First-principles data

rev-vdW-DF2 predicts that HCOOH adsorbed on Rh(111) with a precoverage of 9.9 CO nm⁻² (surface cell area 1.01 nm²) has a minimum adsorbate–surface O–Rh distance of 2.14 Å, a d_max(O-C) within the adsorbate of 1.31 Å, a d(C–H) in the adsorbate of 1.10 Å and a d(O–H) in the adsorbate of 0.99 Å.